Computed values

| crystal | space group | functional | DOS within ~0.4 eV of EF [states/eV per atom] |
|---|---|---|---|
| HfZr5C6 | C2/m, #12 | r²SCAN | 0.136 |